Within SCAN, Zn2VSe2S2 (P-4) ((2,2) superlattice) is found to have a total magnetic moment per atom of 0.1 μB/atom. SnAu (P6/mmm) (1 + 1 superlattice) was studied in DFT (LDA), where its N(E) within ~0.4 eV of EF equals 0.511 states/eV per atom.